We ran r2SCAN + T-matrix and Boltzmann transport on Cd on Ga's site in beta-Ga2O3 [C2/m] (octahedral Ga site, charge -1, no free-carrier scattering, 1e20 defects/cm³, averaged over directions) (remark: this method missed its lab check on dopants that give free carriers) and found that its κL (300 K, defect mass perturbation only) is 18.1 W/(m·K).

We ran PBEsol (partly with r2SCAN force constants) + T-matrix and Boltzmann transport on N_Se in zinc monoselenide (q = -1, n_def = 1 × 10²⁰ cm⁻³, no scattering by free carriers) (remark: the same calculation in r2SCAN missed its lab check on dopants that give free carriers; the defect's scattering is probably a little low) and found that its lattice contribution to thermal conductivity at 300 K including boundary scattering with Lb = 20 nm is 3.24 W/(m·K), its lattice contribution to thermal conductivity at 300 K including boundary scattering with Lb = 100 nm is 6.23 W/(m·K) and its lattice contribution to thermal conductivity at 300 K including boundary scattering with Lb = 1000 nm is 11.0 W/(m·K).

When Ce_In in IGZO [R3m] (orientationally averaged, ordered configuration, 1×10²⁰ cm⁻³ defects in the +1 charge state, without scattering by free carriers) is calculated with r2SCAN + T-matrix and Boltzmann transport (remark: this method missed its lab check on dopants that give free carriers; the real, disordered material conducts heat much less well), the κL (300 K, defect mass perturbation only) is 23.7 W/(m·K).

We ran r2SCAN + T-matrix and Boltzmann transport on Ni_Si in 4H-carborundum (polytype 4H, Si h-site, defect charge -2, spin 2S = 2, no carrier-phonon scattering, N_def = 1×10²⁰ cm⁻³, orientational average) (remark: this method missed its lab check on dopants that give free carriers; the defect's scattering is probably a little low; leaves out scattering by the defect's spin or reorientation) and found that its phonon thermal conductivity at 300 K with defect-induced force-constant changes but no mass difference is 209 W/(m·K).

When Nb_Ga in gallium mononitride (q = +1, spin 1/2, defects at 1×10²⁶ m⁻³, phonon-electron scattering omitted, mean over crystal directions) is calculated with r2SCAN + T-matrix and Boltzmann transport (remark: this method missed its lab check on dopants that give free carriers; the defect's scattering is probably a little low; leaves out scattering by the defect's spin or reorientation), the lattice contribution to thermal conductivity at 300 K including boundary scattering with Lb = 20 nm is 17.1 W/(m·K), the lattice contribution to thermal conductivity at 300 K including boundary scattering with Lb = 100 nm is 38.0 W/(m·K) and the lattice contribution to thermal conductivity at 300 K including boundary scattering with Lb = 1000 nm is 66.0 W/(m·K).

When Si_O in bixbyite indium sesquioxide [Ia-3] (q = +4, Si relaxed off-site to a vacancy–interstitial-like geometry, no electron–phonon scattering, defect density 1e20 cm⁻³) is calculated with HSE06 (partly with r2SCAN force constants) + T-matrix and Boltzmann transport (remark: the same calculation in r2SCAN missed its lab check on dopants that give free carriers; the defect's scattering is probably a little low), the lattice contribution to thermal conductivity at 300 K including boundary scattering with Lb = 20 nm is 2.62 W/(m·K), the lattice contribution to thermal conductivity at 300 K including boundary scattering with Lb = 100 nm is 3.40 W/(m·K) and the lattice contribution to thermal conductivity at 300 K including boundary scattering with Lb = 1000 nm is 4.81 W/(m·K).

When Rh_Zn in zinc monoxide (neutral defect with 3 unpaired electrons, directionally averaged) is calculated with HSE06 (partly with r2SCAN force constants) + T-matrix and Boltzmann transport (remark: the same calculation in r2SCAN missed its lab check; leaves out scattering by the defect's spin or reorientation), the κL at 300 K with 1 × 10¹⁷ defects/cm³ is 54.1 W/(m·K), the lattice thermal conductivity at 300 K for a defect concentration of 1 × 10¹⁸ cm⁻³ is 53.6 W/(m·K), the κ_lat(300 K) at a defect concentration of 1×10¹⁹ cm⁻³ is 49.6 W/(m·K), the lattice thermal conductivity at 300 K for a defect concentration of 1 × 10²⁰ cm⁻³ is 36.7 W/(m·K) and the kL (300 K, defect conc. 1e21 cm⁻³) is 18.5 W/(m·K).